Calculated properties

DFT-r2SCAN gives SrCoN3 (C2/m) (for T = 300 K) a median lifetime (heat carriers along the worst direction) of 7.1 ps.
DFT-r2SCAN gives AgSc(SeO4)2 (C2/m) (for T = 300 K) a median lifetime (heat carriers along the best direction) of 0.85 ps.
DFT-r2SCAN gives AgRu(SO4)2 (C2/m) (for T = 300 K) a median lifetime (heat carriers along the best direction) of 0.84 ps.
DFT-r2SCAN predicts that K2MgRuH6 (P-3m1) (for T = 300 K) has a median lifetime (heat carriers along the best direction) of 5.0 ps.